PET-MAD-S 1.6 (machine-learned potential) gives Cu5 Pd1(100) surface [#12] (19.0 Å thick) a surface energy of 1.66 J/m2.
PBEsol gives Ge1 Mo1 Si1(110) surface [#107] (11.5 Å thick) a surface energy of 2.19 J/m2.
PBE predicts that the (010) surface of HfSnO4 [Cmmm] (10.4 Å film) has a surface energy of 1.21 J/m2.
PET-OMAD-S (machine-learned potential) gives Pb2 Rh1(101) surface [#140] (11.0 Å thick) a surface energy of 0.66 J/m2.
PBE+D3 predicts that a (11$\bar{2}$0) slab of SrCeO$_{3}$ (strontium cerate) [#156] (3.9 Å thick) has a surface energy of 0.90 J/m2.
RPBE predicts that Hf1 O6 Sn1 Sr2(100) surface [#87] (5.6 Å thick) (remark: doubtful: it includes the strain energy of another functional's geometry) has a surface energy of 0.96 J/m2.
r2SCAN predicts that Al1 N5 Sc4(010) surface [#71] (4.4 Å thick) has a surface energy of 1.21 J/m2.
PBE gives As1 P1 Ta2(010) surface [#44] (3.4 Å thick) a surface energy of 1.75 J/m2.
PBEsol predicts that Al1 Mn2 Zn1(110) surface [#123] (3.8 Å thick) has a surface energy of 2.06 J/m2.
LDA predicts that the (0001) surface of beta-MoSi2 [P6222] (8.8 Å film) (remark: doubtful: it includes the strain energy of another functional's geometry) has a surface energy of 2.42 J/m2.
PBE predicts that anti-CdI2-type dititanium oxide(10$\bar{1}$0) surface (10.2 Å thick) (remark: doubtful: it includes the strain energy of another functional's geometry) has a surface energy of 2.63 J/m2.
r2SCAN gives the (010) surface of Ga2AsP [Cm] (5.9 Å film) (remark: doubtful: it includes the strain energy of another functional's geometry) a surface energy of 0.77 J/m2.
MACE-MPA-0+D3(BJ) (machine-learned potential) gives cubic zinc sulfide(110) surface (5.8 Å thick) a surface energy of 0.74 J/m2.
RPBE predicts that Mn1 Pd2 Zn1(110) surface [#47] (6.7 Å thick) (remark: doubtful: it includes the strain energy of another functional's geometry) has a surface energy of 1.21 J/m2.
PET-OMat-S (machine-learned potential) gives CsCl-type IrAl(110) surface (4.2 Å thick) a surface energy of 2.03 J/m2.
PBE predicts that As1 Tl1(110) surface [#216] (9.0 Å thick) has a surface energy of 0.29 J/m2.
PET-OMat-S (machine-learned potential) gives In4 Ni1(110) surface [#68] (5.4 Å thick) a surface energy of 0.40 J/m2.
rigid-ion Morse (force field) gives ilmenite-type zinc metastannate(0001) surface [#148] (4.7 Å thick) a surface energy of 0.80 J/m2.
SevenNet-0 (machine-learned potential) predicts that B1 Ga1 Sb2(11$\bar{2}$0) surface [#160] (4.0 Å thick) has a surface energy of 0.29 J/m2.
CHGNet 0.3.0 (machine-learned potential) gives N2 Ru1 Zr1(11$\bar{2}$0) surface [#166] (5.0 Å thick) a surface energy of 0.59 J/m2.
LDA predicts that Ni1 Pt1 Si2(100) surface [#31] (7.0 Å thick) has a surface energy of 2.14 J/m2.
PBEsol predicts that the (100) surface of FeCoNi [I4mm] (6.1 Å film) has a surface energy of 2.79 J/m2.
PBE predicts that N2 Ti1 Zr1(11$\bar{2}$0) surface [#187] (6.2 Å thick) has a surface energy of 2.33 J/m2.
r2SCAN predicts that Al4 As3 Ga1 Sb2(11$\bar{2}$0) surface [#160] (4.2 Å thick) has a surface energy of 0.55 J/m2.